First-principles data

low-density amorphous structure of InGaZnO4 at 5.24 grams per cubic centimetre, O atom (of a hydroxyl; neighbours Zn at 2.03 Å (which has 5 O), In at 2.14 Å (3 O); H at 0.977 Å; 0.98 Å from the defect) at interstitial H (charge -1; as a hydroxyl; nearest metals Zn at 2.5 Å, Ga at 2.5 Å, In at 2.6 Å, In at 2.7 Å and Zn at 3.0 Å) by r²SCAN (remark: not checked against measurements; a learned potential made the glass; metals trap two of the electrons, and in HSE06 such forms are almost never as stable as charge +1; includes a lasting rearrangement of the glass; without the cell's charged background, about 0.2 eV higher per unit of positive charge; with the core hole its sign may differ) -> initial-state O 1s binding-energy shift (relative to its element's mean in the defect-free film) 0.20 eV, initial-state O 1s binding-energy shift (relative to the same atom without the defect) 0.41 eV